We ran PBEsol on LaFeCoB2 (space group I-4m2, tetragonal) and found that its second-order elastic constant C33 is 197.8 GPa, its second-order elastic constant C44 is 52.30 GPa, its Poisson's ratio (Voigt–Reuss–Hill average) is 0.268, its longitudinal sound speed in the polycrystalline material is 5.929 km s⁻¹, its shear sound speed (polycrystalline) is 3.337 km s⁻¹ and its Debye temperature ΘD from the average sound velocity is 469.7 K.

When the Zr4AlC2Sb(11-20) surface (space group P-6m2, hexagonal) (film thickness 8.3 Å) is calculated with r2SCAN, the E_vac − EF is 3.38 eV.